Simulation summary

| Crystal | Symmetry | System | Functional | Remark | Result |
|---|---|---|---|---|---|
| AlN₅Ti₄ | R3̄m | - | PBEsol | - | mean density of states in a window of roughly ±0.2 eV centred on EF 0.299 states/eV per atom |
| AuNi4In3 | P-6m2 | - | PBEsol | - | mean density of states in a window of roughly ±0.2 eV centred on EF 1.067 states/eV per atom; spin polarization around the Fermi energy -55.06 %; highest spin magnetic moment among all atomic sites 0.575 μB |
| tantalum ditelluride | - | 2D slab | r²SCAN | - | mean density of states in a window of roughly ±0.2 eV centred on EF 0.690 states/eV per atom; average in-plane Young's modulus Y2D 60.19 N/m |
| C₃GeSi₃Sn | P3m1 | (0001) biaxial strain, ε = -1.5% | GFN1-xTB (tight binding) | - | mean density of states in a window of roughly ±0.2 eV centred on EF 0.244 states/eV per atom; energy relative to the unstrained structure 6.116 meV atom⁻¹; average in-plane normal stress (+ tensile, − compressive) -2.547 GPa |
| BaCaO₆Ru₂ | I4̄2m | - | PBE | - | mean density of states in a window of roughly ±0.2 eV centred on EF 0.434 states/eV per atom; spin polarization around the Fermi energy -45.65 %; highest spin magnetic moment among all atomic sites 1.325 μB |
| Na3Hg | Fm-3m | at 4.5 GPa | LDA | - | mean density of states in a window of roughly ±0.2 eV centred on EF 0.382 states/eV per atom; mean Fermi velocity ⟨vF⟩ 8.487 10⁵ m/s |
| Ti2InC | P63/mmc | at 6 GPa | PBEsol | - | mean density of states in a window of roughly ±0.2 eV centred on EF 0.299 states/eV per atom |
| HfMoS₄ | P6̄m2 | (0001) biaxial strain, ε = -1% | LDA+SOC | doubtful | mean density of states in a window of roughly ±0.2 eV centred on EF 0.128 states/eV per atom |
| N₄Nb₃Ta | P3m1 | - | PBEsol | - | mean density of states in a window of roughly ±0.2 eV centred on EF 0.272 states/eV per atom |
| TaNbVN3 | P3m1 | +2% uniaxial strain along [1-100] | PW91 | - | mean density of states in a window of roughly ±0.2 eV centred on EF 0.120 states/eV per atom |
| MnSe₆Sr₂Ti | Fm3̄m | - | revPBE | - | mean density of states in a window of roughly ±0.2 eV centred on EF 0.458 states/eV per atom; spin polarization around the Fermi energy 24.57 %; highest spin magnetic moment among all atomic sites 3.018 μB |
| Laves phase Bi₂Rb | - | - | PBE | doubtful: the k-mesh, or the interpolation on it, may be too coarse | mean density of states in a window of roughly ±0.2 eV centred on EF 0.671 states/eV per atom |
| PtS₆SnTa | P3m1 | P = 3 GPa | vdW-DF-cx | - | mean density of states in a window of roughly ±0.2 eV centred on EF 0.232 states/eV per atom |
| Al₄Pt₃ | C2/m | - | AM05 | - | mean density of states in a window of roughly ±0.2 eV centred on EF 0.213 states/eV per atom |
| Co₂HfSi₂ | I4/mmm | P = 16 GPa | LDA (VWN) | - | mean density of states in a window of roughly ±0.2 eV centred on EF 0.461 states/eV per atom |
| α-nickel monosulfide | P6₃/mmc | (0001) biaxial strain, ε = -1.2% | r²SCAN | - | mean density of states in a window of roughly ±0.2 eV centred on EF 0.616 states/eV per atom; mean Fermi velocity ⟨vF⟩ 3.454 10⁵ m/s; energy relative to the unstrained structure 2.914 meV atom⁻¹; average in-plane normal stress (+ tensile, − compressive) -2.868 GPa |
| Sr2HfFeO6 | Fm-3m | - | LDA | - | mean density of states in a window of roughly ±0.2 eV centred on EF 0.374 states/eV per atom; spin polarization around the Fermi energy -100 %; highest spin magnetic moment among all atomic sites 1.562 μB |
| Ge₂NiPt | P2₁/m | (001) biaxial strain, ε = +0.75% | PBEsol | - | mean density of states in a window of roughly ±0.2 eV centred on EF 0.341 states/eV per atom; energy relative to the unstrained structure 1.015 meV atom⁻¹; average in-plane normal stress (+ tensile, − compressive) 1.697 GPa |
| NiPdSi₂ | P2₁ | - | PBEsol | - | mean density of states in a window of roughly ±0.2 eV centred on EF 0.307 states/eV per atom |
| C₂NbTa | R3̄m | - | PBEsol | - | mean density of states in a window of roughly ±0.2 eV centred on EF 0.333 states/eV per atom; mean Fermi velocity ⟨vF⟩ 7.579 10⁵ m/s |
| MoReSe4 | - | sheet | PBE | - | mean density of states in a window of roughly ±0.2 eV centred on EF 0.424 states/eV per atom |
| AuCdCuLa | F4̄3m | - | PBEsol | - | mean density of states in a window of roughly ±0.2 eV centred on EF 0.879 states/eV per atom; mean Fermi velocity ⟨vF⟩ 4.550 10⁵ m/s |
| AgCu₂Sn | Amm2 | +1.5% (100) biaxial strain, out-of-plane dimension fixed | PBEsol | - | mean density of states in a window of roughly ±0.2 eV centred on EF 0.266 states/eV per atom; energy relative to the unstrained structure 3.892 meV atom⁻¹ |
| Nb2C | P-3m1 | - | PBE | - | mean density of states in a window of roughly ±0.2 eV centred on EF 0.454 states/eV per atom; mean Fermi velocity ⟨vF⟩ 2.976 10⁵ m/s; ab-plane unscreened plasma frequency 2.910 eV; directionally averaged resistivity–mean free path product 22.25 10⁻¹⁶ Ω m²; product of resistivity and electron mean free path in the ab plane 22.83 10⁻¹⁶ Ω m²; ρλ along the c-axis 21.16 10⁻¹⁶ Ω m² |